Calculated properties

optB88-vdW//rev-vdW-DF2 run on dissociation of adsorbed O₂ into 2 O adatoms on Ru(0001) with C₂H₅ preadsorbed at 2.9 nm⁻², in-plane cell area 1.02 nm² (remark: not checked against measurements; an adsorbed state may be short-lived; it may split as it lands; the search may have missed a lower arrangement of the layer) finished: reaction energy E_rxn, non-interacting separate adsorbates = -3.78 eV